First-principles data

(100) intermetallic Ag8Sn3 surface (C2/m, No. 12), film thickness 4.5 Å
functional: HSE
calculated band gap Eg: 0.0 eV

(100) intermetallic CrRh3 surface (I4/mmm, No. 139), film thickness 7.5 Å
functional: TASK
remark: doubtful
calculated band gap Eg: 0.0 eV

CuTi2O5 (C2/c), neutral Cu vacancy, 32-atom cell
functional: vdW-DF-cx
total spin moment ms of the cell: 1 μB
max. atomic spin moment ms: 0.619 μB

intermetallic Sr2Ni4Ga3Sn (C222, No. 21), substitutional aluminum on the gallium site (Al_Ga) (4-fold site), 1 out of 9
functional: HSE
electronic DOS in a window of about ±0.4 eV centered on the Fermi energy: 0.421 states/eV per atom

Nb4S2Se2Ta (C2/m, No. 12)
functional: r²SCAN
cell length a: 13.73 Å
b-axis lattice constant: 3.379 Å
lattice parameter c: 9.565 Å
density ρ: 7.933 g/cm³
⟨dNN⟩: 2.553 Å
β (conventional cell): 133.0 deg

(100) intermetallic HfPtNiZn surface (I-4m2, No. 119), film thickness 9.9 Å
functional: HSEsol
calculated band gap Eg: 0.0 eV

(11-20) AlAs4BGa2 surface (R3m, No. 160), film thickness 7.7 Å
functional: HSE
calculated minimum direct band gap: 1.868 eV

ClHNiO (Cm, No. 8), substitutional palladium on the nickel site (Pd_Ni), 1 out of 9
functional: HISS
calculated largest eigenvalue gap in the neighborhood of the Fermi level: 4.168 eV
calculated ε(lowest unoccupied) − ε(highest occupied): 4.168 eV
total spin moment ms of the cell: 14 μB
max. atomic spin moment ms: 1.742 μB

intermetallic Ag4Sn (I4/m, No. 87)
functional: r²SCAN
formation energy: 0.0 eV atom⁻¹

(0001) intermetallic Ti3W4 surface (R-3m, No. 166), film thickness 6.3 Å
functional: r²SCAN
surface energy γ: 3.4 J m-2

Ti2Nb3Ru5 (C2/m), (100) surface, 19.4 Å film
functional: r²SCAN
calculated band gap Eg: 0.0 eV

intermetallic CaLa4Ag5 (P4/mmm, No. 123)
functional: HISS
electronic DOS in a window of about ±0.2 eV centered on the Fermi energy: 0.628 states/eV per atom

intermetallic Rb4CdZnSn2 (C2/m, No. 12)
functional: DFT-LDA
remark: doubtful: it includes the strain energy of another functional's geometry
formation energy: -0.2 eV atom⁻¹

NbW2S3Te3 (Cm)
functional: r²SCAN
electronic DOS in a window of about ±0.4 eV centered on the Fermi energy: 0.323 states/eV per atom

titanite-type CaGe2O5 (C2/c), C substituting for Ge (6-fold site), 1 in 8
functional: GGA-PBEsol
calculated largest eigenvalue gap in the neighborhood of the Fermi level: 2.290 eV
calculated ε(lowest unoccupied) − ε(highest occupied): 2.290 eV

WVS2Se2 (P1)
functional: r2SCAN+SOC
electronic DOS in a window of about ±0.4 eV centered on the Fermi energy: 0.495 states/eV per atom

(10-10) intermetallic MgRh3In2 surface (P-3m1, No. 164), film thickness 7.7 Å
functional: HSE03
remark: doubtful: the k-mesh, or the interpolation on it, may be too coarse
WF: 4.3 eV

In6Ga3BP4As6 (C2)
functional: HSE
remark: doubtful: it includes the strain energy of another functional's geometry
mixing enthalpy with respect to Imm2 In3Ga2P2As3 and Imm2 In3B2P2As3: -0.974 meV atom⁻¹

InGaNAs (Pmc21), Si substituting for N, 1 in 8
functional: r²SCAN
cell length a: 3.857 Å
b-axis lattice constant: 6.586 Å
lattice parameter c: 6.116 Å
mean distance between the dopant and its 4 nearest neighbours: 2.452 Å
atomic volume change ΔΩ/Ω0: 3.999 %

intermetallic V2WRh (P4/mmm, No. 123)
functional: vdW-DF2
remark: doubtful: it includes the strain energy of another functional's geometry
formation energy: -0.1 eV atom⁻¹

calcium plutonium oxide (CaPuO4) (R-3m, No. 166)
functional: OFR2
max. atomic spin moment ms: 2.372 μB

InAl5As6 (P1), neutral Al-on-As antisite (site 3 of 3), 36-atom cell
functional: GGA-PBEsol
remark: doubtful: the moment doesn't fit the electron count, so bands are partly filled on this k-mesh
total spin moment ms of the cell: 1.003 μB
max. atomic spin moment ms: 0.143 μB

Ag2InSe2S (Cc), (010) surface, 18.7 Å film
functional: DFT-LDA
electronic DOS in a window of about ±0.2 eV centered on the Fermi energy: 0.627 states/eV per atom

NiS2, Pt substituting for Ni in a sheet, 1 in 8
functional: TASK
E_vac − E_CBM: 4.3 eV

zirconium manganese phosphide (ZrMnP) (Pnma, No. 62), (010) face, film thickness 3.6 Å
functional: r²SCAN
magnetic moment per atom: 1.0 μ_B/atom

rubidium chromium vanadium chloride (RbCrVCl6), film, in (11-20) orientation,, roughly 9 Å in thickness, outermost Cl sites occupied by I
functional: GGA-PBEsol
WF: 5.0 eV

zirconium cobalt germanide (Zr4Co7Ge6) (Im-3m, No. 229), substitutional manganese on the zirconium site (Mn_Zr), dopant: Mn, 25%
functional: r²SCAN
DOS spin polarization near EF: 2.49 %
max. atomic spin moment ms: 4.015 μB

magnesium cadmium zinc selenide (Mg2CdZnSe4) (Cm, No. 8), neutral vacancy on the selenium sublattice (V_Se) (next to 1 Cd, 2 Mg and 1 Zn), 32-atom supercell
functional: evGW0@r2SCAN
calculated largest eigenvalue gap in the neighborhood of the Fermi level: 2.510 eV
calculated ε(lowest unoccupied) − ε(highest occupied): 2.510 eV

CaAl2Te4 (P4/nbm)
functional: r²SCAN
calculated band gap Eg: 1.7 eV

Bi4Sb2SeTe8 (Cm), sheet, 1 layer
functional: BEEF-vdW
calculated band gap Eg: 0.9 eV

magnesium titanium carbide (MgTi2C) (R-3m, No. 166), (11-20) face, film thickness 7.7 Å
functional: r2SCAN+D3(BJ)
electronic DOS in a window of about ±0.2 eV centered on the Fermi energy: 0.883 states/eV per atom

intermetallic SrY3In4 (P4/mmm, No. 123), neutral vacancy on the strontium sublattice (V_Sr), 32-atom supercell
functional: GGA-PBEsol
electronic DOS in a window of about ±0.4 eV centered on the Fermi energy: 0.635 states/eV per atom